DFT results

Q: What does DFT-LDA give for PtCu5Al2 in R-3m (remark: doubtful: it includes the strain energy of another functional's geometry)?
A: The formation energy from the elements is -0.26 eV per atom.

Task: estimate the PBE+D3(BJ) result for Mo2ReS8W in Pmm2.
Answer: formation energy from the elements -0.84 eV per atom

Task: estimate the GGA-PBEsol result for SiGe3 in P3m1.
Answer: formation energy from the elements 0.03 eV per atom

Q: What does PET-OMat-S (machine-learned potential) give for SiGe7 in P3m1?
A: The formation energy from the elements is 0.01 eV per atom.

Q: What does DFT-LDA give for MoSTe3W in P-3m1 (remark: doubtful: it includes the strain energy of another functional's geometry)?
A: The formation energy from the elements is -0.29 eV per atom.

Q: What does MACE-MPA-0 (machine-learned potential) give for AsCa4O3Rb in P-6m2?
A: The formation energy from the elements is -1.97 eV per atom.

Task: estimate the MACE-MPA-0 (machine-learned potential) result for MgHg4O5 in R3m.
Answer: formation energy from the elements -0.77 eV per atom

Task: estimate the GGA-PBE result for BiGeSbTe4 in P2.
Answer: formation energy from the elements -0.06 eV per atom